Computed values

Rh(111) with 1.0 F per nm² on its terrace, etch step *RhF2 + *F → RhF3(g) (the Rh is an adatom, and takes F from the terrace), 0.99 nm² cell
functional: RPBE//r²SCAN+rVV10
remark: not checked against measurements; its electronic state is in doubt; r2SCAN+rVV10's magnetism here may be an artefact
energy change of the surface reaction up to the adsorbed products, without desorption: 0.41 eV
ΔE_r to the lowest-energy adsorbed product found: -0.12 eV

amorphous SiO2 with 4.1×10¹⁴ OH/cm², reaction Ru(C6H6)(chd) → Ru(C6H6)* + chd (Ru(C6H6)(chd) = (benzene)(1,3-cyclohexadiene)ruthenium) at a full inhibitor layer of acetic acid (bound by AcOH + OH* → C2H3O2* + H2O; 3.4 per nm²), less one molecule per cell,, simulation cell cross-section 1.45 nm²
functional: HSE06-D3(BJ)//r²SCAN+rVV10
remark: not checked against measurements; one patch of a glass that a learned potential made; the slab has a lower form
overall reaction energy, separated reactants to separated products: 1.59 eV

dimerized Si(100)-(2×1) surface saturated with one H atom per dimer atom, reaction Mo(CO)6 → Mo(CO)5* + CO, simulation cell cross-section 1.18 nm²
functional: r²SCAN+rVV10
remark: not checked against measurements
energy of the adsorbed products relative to the separated reactants: 0.36 eV
overall reaction energy, separated reactants to separated products: 0.56 eV
product desorption energy: 0.20 eV

reaction Al(CH3CH(CH2)CH3)2(CH3)* → Al(CH3CH(CH2)CH3)2* + CH3* on Al-terminated γ-TiAl(110)
functional: optB88-vdW//rev-vdW-DF2
remark: this method puts whole depositions too far uphill
reaction energy for separately adsorbed reactants and products: -0.14 eV

amorphous HfO2 with 6.7 OH per nm², reaction O-[C3H9Si]* + HfCp2Me2 → O-Hf(C5H5)2Me* + [C3H9Si]Me (HfCp2Me2 = bis(cyclopentadienyl)dimethylhafnium) at a full inhibitor layer of (dimethylamino)trimethylsilane (bound by SiMe3(NMe2) + H* → SiC3H9* + C2H7N; 2.5 per nm²), less one molecule per cell,, 1.19 nm² cell
functional: ωB97M-V//r²SCAN+rVV10
remark: not checked against measurements; one patch of a glass that a learned potential made
energy of the adsorbed products relative to the separated reactants: -0.11 eV
overall reaction energy, separated reactants to separated products: -0.97 eV

hydrogen-covered silicon (001)-2×1 surface with a single phosphorus atom in the nearest like top-layer site without a bond to the reaction site, reaction H* + H* → H2(g) (recombinative desorption) at the two atoms of one dimer (Si-H and Si-H), no hydrogen adsorbed on phosphorus, 2.36 nm^2 supercell
functional: RPBE//r²SCAN+rVV10
remark: not checked against measurements
ΔE to the non-interacting products (reaction energy): 1.84 eV
pre-desorption reaction energy (to adsorbed products): 1.85 eV
E_des of the gaseous product: -0.02 eV

clean Ru(0001), reaction HfCp(OMe)3 → Hf(C5H5)(OMe)2* + OMe* (HfCp(OMe)3 = (cyclopentadienyl)trimethoxohafnium) at a full inhibitor layer of (dimethylamino)trimethylsilane (bound by SiMe3(NMe2) → SiC5H14N* + ½ H2; 1.9 per nm²), simulation cell cross-section 1.57 nm²
functional: r²SCAN+rVV10
remark: not checked against measurements; the inhibitors move aside, over an unknown barrier
energy of the adsorbed products relative to the separated reactants: -0.63 eV

reaction Co(tmeda)(C2H5)Cl* → Co(tmeda)Cl* + C2H5* on Al/Co-terminated CoAl(110), tmeda: tetramethylethylenediamine
functional: optB88-vdW//rev-vdW-DF2
remark: this method puts whole depositions too far uphill; the program warned about an electronic state
reaction energy for separately adsorbed reactants and products: -1.01 eV

amorphous TiO2 with 4.1×10¹⁴ OH/cm², reaction pyridine → C5H5N(H)* (in which the surface's O-H bond parts, with what it took from the surface in brackets), simulation cell cross-section 1.46 nm²
functional: ωB97M-V//r²SCAN+rVV10
remark: not checked against measurements; one patch of a glass that a learned potential made
energy of the adsorbed products relative to the separated reactants: -1.44 eV

dissociation of C2H2* into CHC* and H* on Si-terminated hexagonal MoSi2(10-11)
functional: RPBE//rev-vdW-DF2
remark: not checked against measurements
reaction energy for separately adsorbed reactants and products: 0.32 eV

clean Mo(110), reaction [C5H7O2]* + Ru(tmm)(CO)3 → [C5H7O2]Ru(tmm)(CO)2* + CO (Ru(tmm)(CO)3 = tricarbonyl(trimethylenemethane)ruthenium) at a full inhibitor layer of acetylacetone (enol) (bound by Hacac → C5H7O2* + ½ H2; 3.3 per nm²), simulation cell cross-section 1.54 nm²
functional: rev-vdW-DF2//r²SCAN+rVV10
remark: not checked against measurements
energy of the adsorbed products relative to the separated reactants: 2.31 eV
overall reaction energy, separated reactants to separated products: 2.33 eV

SiF2I2* ⟶ SiF2I* + I* at the Si-terminated (011) facet of IrSi (lattice constants b < a < c)
functional: optB88-vdW//rev-vdW-DF2
remark: not checked against measurements
reaction energy for separately adsorbed reactants and products: -1.77 eV

Si36F8O68 model of FSG (SiOF) containing 7 atom % F, reaction Si-F + NH3 → Si-NH2 + HF of one molecule with one Si-F bond, for a single 1.58 Å bond judged typical, the attacked silicon binding fluorine at 1.58 Å and three oxygen atoms at 1.61, 1.61 and 1.61 Å, the leaving fluorine binding 1 Si
functional: rev-vdW-DF2 on r²SCAN+rVV10 geometries
remark: the same calculation in r2SCAN+rVV10 missed its lab check on reaction energies; the glass is a bond-switching model
energy of reaction (referenced to the free gas and pristine glass, with the byproduct desorbed to the gas phase, negative when favorable): 0.66 eV

fluorinated α-Al2O3(0001), with 15.3 F per nm², ligand transfer F* + Al(CH3)3 → CH3* + AlF(CH3)2, which hands CH3 to a top Al atom (originally bonded to 3 O and 3 F), 1.37 nm² cell
functional: RPBE//r²SCAN+rVV10
remark: not checked against measurements; a surface atom is also pulled from its site
final-state energy before desorption, relative to the separated reactants: 0.61 eV

β-Si3N4(0001) with surface group densities of 6.0 nm⁻² (OH) and 6.0 nm⁻² (NH), reaction O-H* + HfCl4 → O-HfCl3* + HCl at a full inhibitor layer of (dimethylamino)trimethylsilane (bound by SiMe3(NMe2) + H* → SiC3H9* + C2H7N; 2.0 per nm²), less one molecule per cell,, simulation cell cross-section 1.50 nm²
functional: HSE06-D3(BJ)//r²SCAN+rVV10
remark: not checked against measurements; the slab has a lower form
overall reaction energy, separated reactants to separated products: -0.42 eV

bond cleavage in Ta(NH3)* yielding Ta(NH2)* + H* on ε-TaN(10-11) terminated by N atoms
functional: optB88-vdW//rev-vdW-DF2
remark: this method puts whole depositions too far uphill
reaction energy for separately adsorbed reactants and products: -1.47 eV

the reaction CH3CHO* → CH3CO* + H* on Si-terminated CoSi2(111)
functional: r²SCAN+rVV10//rev-vdW-DF2
remark: not checked against measurements
reaction energy for separately adsorbed reactants and products: -0.36 eV

hydroxylated m-ZrO2(-111) surface (4.5 bridging OH/nm²), reaction [C4H9S]* + Ru(EtCp)2 → EtCp* + [C4H9S]Ru(EtCp)* (Ru(EtCp)2 = bis(ethylcyclopentadienyl)ruthenium) at a full inhibitor layer of butanethiol (bound by BuSH + OH* → C4H9S* + H2O; 3.0 per nm²), less one molecule per cell,, simulation cell cross-section 1.33 nm²
functional: r²SCAN+rVV10
remark: not checked against measurements; the separated products may be too high
overall reaction energy, separated reactants to separated products: 2.88 eV

slab of AlN(0001) with H2O on one quarter of the topmost Al atoms and OH on all the others, etch step *Al + *OH + HF(g) + H2O(g) → *Al-F + H2O(g) + H2O(g) (HF turning OH into H2O, with H2O as the proton's relay), supercell cross-section 1.00 nm²
functional: rev-vdW-DF2//r²SCAN+rVV10
remark: not checked against measurements; other bonds change too; the polar slab has an unscreened field; the surface is metastable, as it has a lower form
overall reaction energy (isolated reactants to isolated products): -0.39 eV
adsorbed product complex energy with respect to the isolated reactants: -1.57 eV
desorption energy E_des of both gas-phase products: 1.18 eV

Cu2O(100) with 5.6 bridging OH per nm² (a model of copper's native oxide), reaction Ru(EtCp)(NC4H4) → Ru(NC4H4)* + EtCp* (Ru(EtCp)(NC4H4) = (ethylcyclopentadienyl)(pyrrolyl)ruthenium), 1.43 nm² cell
functional: r²SCAN+rVV10
remark: not checked against measurements
energy of the adsorbed products relative to the separated reactants: 1.08 eV

amorphous Ta2O5 with 4.7×10¹⁴ OH/cm², reaction [C6H6N]* + HfCl4 → Cl* + [C6H6N]HfCl3 at a full inhibitor layer of aniline (bound by aniline + OH* → C6H6N* + H2O; 3.9 per nm²), less one molecule per cell,, simulation cell cross-section 1.27 nm²
functional: r²SCAN+rVV10
remark: not checked against measurements; in the adsorbed product the ligand only bridges to the surface; one patch of a glass that a learned potential made; the slab has a lower form
energy of the adsorbed products relative to the separated reactants: -0.89 eV

AlHCl2* dissociation to AlHCl* + Cl* on the Al3Sc(111) surface exposing both Al and Sc
functional: r²SCAN+rVV10//rev-vdW-DF2
remark: this method puts whole depositions too far uphill
reaction energy for separately adsorbed reactants and products: -0.33 eV

reaction NH3* + O* → NH2* + OH* on Ni-terminated δ-Ni2Si(100) (axes b < a < c)
functional: optB88-vdW//rev-vdW-DF2
remark: not checked against measurements
reaction energy for separately adsorbed reactants and products: 0.08 eV

splitting of chemisorbed (CH3)3CN into adsorbed CH3C(CH2)(CH3)N and a hydrogen adatom on Si-terminated WSi2(112) with the tetragonal structure
functional: r²SCAN+rVV10//rev-vdW-DF2
remark: not checked against measurements
reaction energy for separately adsorbed reactants and products: -0.66 eV

bare W(110), reaction [C4H7O]* + Hf(MeCp)2Me(OMe) → Me* + [C4H7O]Hf(MeCp)2(OMe)* (Hf(MeCp)2Me(OMe) = methoxo(methyl)bis(methylcyclopentadienyl)hafnium) at a full inhibitor layer of butanal (bound by butanal → C4H7O* + ½ H2; 4.0 per nm²), less one molecule per cell,, 1.48 nm² cell
functional: rev-vdW-DF2//r²SCAN+rVV10
remark: not checked against measurements
energy of the adsorbed products relative to the separated reactants: -0.82 eV

the reaction BN(C(CH3)(NCH3))(CH3)* → Me-amd* + B* on Cu(111), Me-amd: N,N'-dimethylacetamidinate
functional: rev-vdW-DF2
remark: not checked against measurements
reaction energy for separately adsorbed reactants and products: 1.90 eV

(0001) facet of hexagonal La2O3 bearing 10.0 hydroxyl (OH) groups per square nanometer, reaction aniline → NHPh* + H* (by N-H scission), simulation cell cross-section 1.20 nm²
functional: ωB97M-V//r²SCAN+rVV10
remark: not checked against measurements; the product is barely a minimum; the slab has a lower form; the surface has many forms, and lower ones may exist
energy of the adsorbed products relative to the separated reactants: -0.64 eV

reaction cyclo[CH2CH2CH2CHCH]* → cyclo[CH2CH2CHCHCH]* + H* on Si-terminated C49-TiSi2(021) (axes a < c < b)
functional: optB88-vdW//rev-vdW-DF2
remark: not checked against measurements
reaction energy for separately adsorbed reactants and products: 0.34 eV

the reaction CH2CH* → CH2* + CH* on Ni/Si-terminated NiSi(111)
functional: optB88-vdW//rev-vdW-DF2
remark: not checked against measurements
reaction energy for separately adsorbed reactants and products: 0.40 eV

dissociation of adsorbed HCHO into adsorbed CH2 and O on Ir(111)
functional: RPBE//rev-vdW-DF2
remark: not checked against measurements
reaction energy for separately adsorbed reactants and products: -0.14 eV

amorphous In2O3, reaction In-O + HF → In-F + H-O of one molecule with one In-O bond, mean over 3 typical bonds
functional: PBE0-D3(BJ) on r²SCAN+rVV10 geometries
remark: the same calculation in r2SCAN+rVV10 missed its lab check on reaction energies; a learned potential made the glass; the search is unsure in glasses with a metal; at some sites the attacked bond doesn't fully break
ΔE_rxn (vs. free molecule + empty glass, negative = favourable): -0.04 eV

reaction Al(CH3CH(CH2)CH3)3I* + Cu* → Al(CH3CH(CH2)CH3)2I* + Cu(CH3CH(CH2)CH3)* on Al-terminated θ-CuAl2(001)
functional: RPBE//rev-vdW-DF2
remark: this method puts whole depositions too far uphill; the surface itself rearranges
reaction energy for separately adsorbed reactants and products: -0.49 eV